First-principles data

According to HSE12s, the (101) surface of CoPt (P4/nmm) (10.0 Å film) has a WF of 4.61 eV.
According to DFT (r2SCAN), an Au_{Sb} center in A7 antimony (Au doping level: 6.25%) has an average DOS within approximately ±0.4 eV of the Fermi level of 0.374 states/eV per atom.
According to DFT (r2SCAN), a freestanding sheet of trigonal SnPt2Se6 (P-31m) (1-layer slab) (remark: doubtful: it includes the strain energy of another functional's geometry) has a formation enthalpy of -0.46 eV per atom.
At the PET-OMAD-S (machine-learned potential) level, a neutral Li interstitial in InB4Sb5 (Cm) (30-atom cell, from the pure elements) shows a formation enthalpy of -0.04 eV.
At the PET-OMAD-S (machine-learned potential) level, the (11-20) surface of TiNbMo (P3m1) (11.2 Å film) shows an E_surf of 2.30 J/m².
According to HISS, the (001) facet of monoclinic BTO (C2/c) (11.9 Å thick film) has an ionization potential (IP) of 7.11 eV.
According to DFT (r2SCAN), a Zn_{Ag} center in orthorhombic La4Pt3Ag (Pmm2) (1 out of 4) has an energy of substitution of -0.10 eV.
At the optB88-vdW level, a neutral Va_{Hf} center (6-fold site) in monoclinic Hf5AlSn2 (C2/c) (32-atom cell, μi = μi(pure element)) (remark: doubtful: it includes the strain energy of another functional's geometry) shows a formation enthalpy of 1.55 eV.
According to hybrid DFT (HSE06), the (100) facet of monoclinic CoNi4Cu5 (C2/m) (12.4 Å thick film) (remark: doubtful) has a WF of 4.16 eV.
At the HISS level, Ga substituting for Si (site 2 of 2) in BaSi2 (C2/m) (1 in 16) (remark: doubtful: the average over energy may be far from the value at the Fermi level itself, and can even change the other way) shows an average DOS within approximately ±0.4 eV of the Fermi level of 0.262 states/eV per atom.
At the mTASK level, a Sb_{Ge} center in rhombohedral ordered Mg1.5Zn0.5GeO4 (R-3m) (1 out of 4) shows a net spin magnetization integrated over the cell of 0.996 μ_B and a largest on-site spin moment of 0.215 μ_B.
According to DFT (PBEsol), a neutral B-on-Fe antisite in Ti2FeRh5B2 (P4/mbm) (40-atom cell) has an average DOS within approximately ±0.4 eV of the Fermi level of 0.652 states/eV per atom, a spin polarization P close to the Fermi level of -23.08 %, a net spin magnetization integrated over the cell of 10.44 μ_B and a largest on-site spin moment of 3.118 μ_B.
At the MACE-MPA-0 (machine-learned potential) level, the (11-20) facet of rhombohedral Sr2NiCu (R3m) (6.2 Å thick film) shows an E_surf of 0.57 J/m².
At the r2SCAN+rVV10 level, the (10-10) facet of trigonal BaLa2Co (P-3m1) (10.5 Å thick film) shows a WF of 2.44 eV.
At the DFT (LDA) level, the (100) facet of tetragonal U2Rh2In (P4/mbm) (11.3 Å thick film) (remark: doubtful: it includes the strain energy of another functional's geometry) shows an E_surf of 1.94 J/m².
At the SOGGA level, a neutral Hf vacancy (next to 12 Al, 1 Hf and 3 W) in Hf3WAl8 (Cm) (36-atom cell, from the pure elements) (remark: doubtful: it includes the strain energy of another functional's geometry) shows a formation enthalpy of 2.88 eV.
At the hybrid DFT (HSE06) level, CsLi3Ta4S12 (Im-3) shows a unit-cell parameter a of 9.235 Å, a ρ_calc of 5.322 g/cm3, a mean nearest-neighbour (NN) spacing of 2.489 Å and an average bond length from Ta to its 6 closest atoms of 2.435 Å.
According to r2SCAN+D3(BJ), the (110) facet of tetragonal ZrV4Ru5 (P4/mmm) (4.2 Å thick film) has a theoretical VBM–CBM gap of 0.00 eV.
According to DFT (r2SCAN), a neutral C_{Se} center in rhombohedral Y8CTe4Se3 (R-3m) (calculated in a cell of 32 atoms) has an average outward movement of the atoms coordinating the defect site of -0.289 Å and a maximum atomic displacement in the host lattice of 0.349 Å.
At the DFT (r2SCAN) level, the (010) surface of HfTiN2 (Pmmn) (6.6 Å film) shows an E_surf of 1.58 J/m².
At the hybrid DFT (HSE06) level, orthorhombic Ba5ZnIn2 (Pbam) shows an average DOS within approximately ±0.4 eV of the Fermi level of 0.725 states/eV per atom.
According to HISS, Cd substituting for Na in CsNa2As (Pmmn) (1 in 16) (remark: doubtful: the moment doesn't fit the electron count, so bands are partly filled on this k-mesh) has a theoretical maximum bandgap in the neighbourhood of the Fermi energy of 0.537 eV, a theoretical electronic gap between occupied and empty levels of 0.000 eV, a net spin magnetization integrated over the cell of 0.750 μ_B and a largest on-site spin moment of 0.102 μ_B.
At the optB88-vdW level, monoclinic TaSn3S4Se4 (P2/m) shows an average DOS within approximately ±0.4 eV of the Fermi level of 0.203 states/eV per atom.
At the DFT (PBEsol) level, the (100) surface of MgLaZn2In (I-4m2) (8.8 Å film) shows an E_surf of 1.12 J/m².
According to hybrid DFT (HSE06), the (11-20) facet of rhombohedral lutetium(III) telluride (R-3) (14.6 Å thick film) has a mean nearest-neighbour (NN) spacing of 2.953 Å, an extent of the slab's atomic coordinates along the surface normal of 14.29 Å and a shortest interatomic distance of 2.843 Å.
At the DFT (PBEsol) level, the (11-20) surface of InGaNAs (P3m1) (3.8 Å film) shows an electron affinity (EA) of 3.61 eV.
According to hybrid DFT (HSE06), a film with its surfaces parallel to the (100) planes of CoPt2Ni (~9 Å slab cut parallel to {110} of the tetragonal parent structure, with Ru occupying the outermost Pt sites) has an average DOS within approximately ±0.2 eV of the Fermi level of 0.318 states/eV per atom, a spin polarization P close to the Fermi level of -15.35 % and a largest on-site spin moment of 2.408 μ_B.
At the vdW-DF3-opt2 level, monoclinic Ga4AlBN4Sb2 (Cm) (remark: doubtful: it includes the strain energy of another functional's geometry) shows a formation enthalpy of -0.13 eV per atom.
At the SOGGA level, a neutral Va_{Ba} center in tetragonal BaZn3Ga (I4mm) (calculated in a cell of 25 atoms) shows an average DOS within approximately ±0.4 eV of the Fermi level of 0.529 states/eV per atom.
According to hybrid DFT (HSE06), tetragonal Sr2AgCuO4 (P4/mmm) has a theoretical VBM–CBM gap of 0.00 eV.
At the DFT (PBEsol) level, PdNiCu2 (R-3m) shows an average DOS within approximately ±0.2 eV of the Fermi level of 0.748 states/eV per atom, a Fermi velocity averaged over the Fermi surface of 4.024 10⁵ m/s and a largest on-site spin moment of 0.082 μ_B.
At the DFT (PBEsol) level, the (110) facet of tetragonal RhNi4 (I4/m) (11.9 Å thick film) shows an E_surf of 2.76 J/m².